Computed values

r²SCAN gives La6Ru2Zn [C2/m] a per-atom electron population of the occupied Zn(3d) states of 10 and a centroid of the occupied Zn 3d PDOS (EF = 0) of -7.14 eV.
r2SCAN+U+rVV10 predicts that Ag2CuPuCl8 [P-1] has a per-atom electron population of the occupied Ag(4d) states of 9.8, a silver 4d band centre (filled states only, valence band top at zero) of -2.02 eV, a per-atom electron population of the occupied Cu(3d) states of 9.4, a copper 3d band centre (filled states only, valence band top at zero) of -3.54 eV, a per-atom electron population of the occupied Pu(6d) states of 2.1 and a per-atom electron population of the occupied Pu(5f) states of 4.9.
r2SCAN+rVV10 predicts that C3H3N5O4 [P21/c] has a per-atom electron population of the occupied C(2p) states of 2.4, a carbon 2p band centre (filled states only, valence band top at zero) of -4.86 eV, a per-atom electron population of the occupied H(1s) states of 0.7, a hydrogen 1s band centre (filled states only, valence band top at zero) of -5.64 eV, a per-atom electron population of the occupied O(2p) states of 4.4 and an oxygen 2p band centre (filled states only, valence band top at zero) of -2.75 eV.
r²SCAN gives Cr4AsP3 [Pmm2] a per-atom electron population of the occupied Cr(3d) states of 5.0, a centroid of the occupied Cr 3d PDOS (EF = 0) of -2.57 eV, a per-atom electron population of the occupied As(4s) states of 1.6, a centroid of the occupied As 4s PDOS (EF = 0) of -11.51 eV, a per-atom electron population of the occupied As(4p) states of 3.8 and a centroid of the occupied As 4p PDOS (EF = 0) of -3.56 eV.
r²SCAN gives La5RhAg2 [Pnma] a per-atom electron population of the occupied La(5d) states of 2.2, a centroid of the occupied La 5d PDOS (EF = 0) of -1.48 eV, a per-atom electron population of the occupied La(4f) states of 0.1, a centroid of the occupied La 4f PDOS (EF = 0) of -1.59 eV, a per-atom electron population of the occupied Rh(4d) states of 8.2 and a centroid of the occupied Rh 4d PDOS (EF = 0) of -2.97 eV.
r²SCAN predicts that Cs8Ga11 [R-3c] has a per-atom electron population of the occupied Cs(5p) states of 5.9, a centroid of the occupied Cs 5p PDOS (EF = 0) of -10.78 eV, a per-atom electron population of the occupied Ga(4s) states of 1.3, a centroid of the occupied Ga 4s PDOS (EF = 0) of -5.58 eV, a per-atom electron population of the occupied Ga(4p) states of 2.2 and a centroid of the occupied Ga 4p PDOS (EF = 0) of -2.81 eV.
r2SCAN+rVV10 predicts that BaInTe2 [P2_1/c] has a per-atom electron population of the occupied Ba(5p) states of 6.0, a centroid of the occupied Ba 5p PDOS (EF = 0) of -14.00 eV, a per-atom electron population of the occupied In(5s) states of 1.5, a centroid of the occupied In 5s PDOS (EF = 0) of -4.78 eV, a per-atom electron population of the occupied In(5p) states of 1.6 and a per-atom electron population of the occupied Te(5s) states of 1.8.
r2SCAN+rVV10 predicts that Cs2SnTeSe2 [C2/m] has a per-atom electron population of the occupied Cs(5p) states of 6.0, a cesium 5p band centre (filled states only, valence band top at zero) of -7.88 eV, a per-atom electron population of the occupied Sn(5s) states of 1.3, a tin 5s band centre (filled states only, valence band top at zero) of -7.56 eV, a per-atom electron population of the occupied Sn(5p) states of 2.1 and a per-atom electron population of the occupied Te(5s) states of 1.8.